Calculated properties

Crystal  Space group  Case  Functional  Remark  Result
lutetium scandium tantalum oxide LuScTa2O8  P2  biaxial ε∥ = +0.75%, (100) plane  r2SCAN  -  electron effective mass m* 1.81 m₀
zirconium indium germanide Zr5In2Ge  I4/mmm  -  PBEsol  -  DOS near EF (about ±0.2 eV) 0.842 states/eV per atom
C3 Ge3 Sn4  R3m  -  r2SCAN  -  density ρ 6.283 g/cm3; mean NN distance 2.203 angstrom; unit-cell edge length a 3.324 angstrom; lattice constant c 60.38 angstrom; average distance from the Sn site to its first coordination shell 2.740 angstrom
calcium cadmium oxide Ca2CdO3  Immm  at the lattice parameters of Ca2MgO3  r2SCAN  -  G_VRH 84.51 GPa; VRH Young's modulus 219.5 GPa; Voigt-Reuss-Hill Poisson ratio ν_VRH 0.299; longitudinal sound velocity vl (polycrystalline) 7.390 km s⁻¹; speed of sound (shear waves, polycrystal) 3.959 km s⁻¹
Cd2 Ge1 N4 Si1  I-42m  under biaxial strain of +3% in the (001) plane, other dimensions fixed  HSE06  -  calculated direct band gap 1.512 eV
Ba2 Ge1 S3  C2/c  -  HSE06  doubtful  refractive index n (λ = 193 nm) 1.701
C8H6Br4  P-1  -  LDA  -  calculated direct band gap 3.045 eV
platinum lead germanide Pt2PbGe2  P63/mmc  -  HSE06  -  formation energy from the elements -0.42 eV/atom